HfO₂:La,Y (P21/c monoclinic), La on 6.25% and Y on 6.25% of cation sites, compensating vacancies on 3.12% of O sites, unstressed, disorder represented by a single Hf₂₈La₂Y₂O₆₂ quasirandom cell / DFT (r2SCAN) (remark: not checked against measurements) / energy difference from the polar Pca2_1 phase, E − E(Pca2_1): -26.9 meV per formula unit
antipolar orthorhombic (Pbca) HfO2 with Sr on 6.25% of the cation sites and compensating vacancies on 3.12% of the O sites, with the dopants filling adjacent cation planes in turn, normal to the polar phase's b axis, Hf₃₀Sr₂O₆₂ supercell, cell shape and volume relaxed to zero stress / r²SCAN+rVV10 (remark: not checked against measurements) / energy difference from the polar Pca2_1 phase, E − E(Pca2_1): -22.9 meV per formula unit